First-principles data

[r²SCAN] Hg2PdF8 (C2/m): heat of formation = -1.55 eV per atom